Calculated properties

With HSE06 hybrid DFT, we obtain for InGa2N3 (Cmc21) a minimum vertical separation between the two lowest conduction bands near the CBM (HSE06, up to 5 eV) of 2.66 eV.
Calculations on Ga2Si2O7 (P21/c) with HSE06 hybrid DFT yield a minimum vertical separation between the two lowest conduction bands near the CBM (HSE06, up to 5 eV) of 1.90 eV.